Within GGA-PBEsol, monoclinic Cu6Ni5Rh in P2/m, #10 is found to have a N(E) within ~0.4 eV of E_F of 1.484 states/eV per atom, a spin polarization P close to the Fermi level of -12.54 % and a largest single-site spin moment (m_max) of 0.242 μ_B.

Within HSE12s, a cerium atom occupying an yttrium lattice site in ThSi2-type yttrium disilicide in I41/amd, #141 (substitution level 1/10) is found to have a N(E) within ~0.4 eV of E_F of 0.430 states/eV per atom.

Within GGA-PBEsol, neutral carbon at an interstitial site in tetragonal In5PtZr in P4/mmm, #123 (28-atom supercell) is found to have a N(E) within ~0.4 eV of E_F of 0.413 states/eV per atom.

monoclinic AuNiTe4 in P2/m, #10 was studied in GGA-PBEsol, where its N(E) within ~0.4 eV of E_F equals 0.565 states/eV per atom.

UWC2 in Pnma was studied in GGA-PBEsol, where its N(E) within ~0.4 eV of E_F equals 0.929 states/eV per atom.

Within HSE, a gallium atom occupying a boron lattice site in cubic Ru6Hf2B in Fm-3m, #225 (substitution level 1/4) is found to have a N(E) within ~0.4 eV of E_F of 0.654 states/eV per atom.

Within DFT-LDA, a zinc atom occupying an indium lattice site (site 5 of 5) in trigonal ordered In2.5Al0.5N2P in P3m1, #156 (dopant: Zn, 5%) is found to have a N(E) within ~0.4 eV of E_F of 0.100 states/eV per atom.

A chromium atom occupying a tungsten lattice site (site 2 of 3) in orthorhombic MoW6Nb in Cmmm, #65 (substitution level 1/24) was studied in r²SCAN, where its N(E) within ~0.4 eV of E_F equals 0.406 states/eV per atom.